DFT results

| Crystal | Space group | Method | ρ_calc [g/cm³] | ΔE vs. competing phases [meV per atom] |
|---|---|---|---|---|
| Li₃Mn₂O₅ | P1̄ | r²SCAN+U | 4.08 | 26 |